Crystal; Case; Theory; Remark; Result
a free-standing (011) film of 5 cation layers cut from non-polar orthorhombic (Pbcn) HfO2; indexed on a 4.9 × 5.7 × 5.2 Å cell, bare; LDA on r2SCAN+rVV10 geometries; not checked against measurements; relative energy of the parent bulk polymorph, referenced to bulk monoclinic P21/c 184.9 meV per cation
isolated slab with 8 metal-atom layers built from bulk ferroelectric Pca21 Hf0.5Zr0.5O2 in the (101) orientation; polarization along the c axis, alternating Hf/Zr layers, bare surfaces; r2SCAN on r2SCAN+rVV10 geometries; not checked against measurements; "relative energy of the parent bulk polymorph, referenced to bulk monoclinic P21/c 54.6 meV per cation; ΔE_vac (P+ surface minus P− surface) -2.13 eV"
vacuum-separated ZrO2 (100) slab containing 6 cation planes and constructed from the cubic structure (space group Fm-3m); bare surfaces, constrained to its original symmetry; LDA on r2SCAN+rVV10 geometries; not checked against measurements; relative energy of the parent bulk polymorph, referenced to bulk monoclinic P21/c 94.9 meV per cation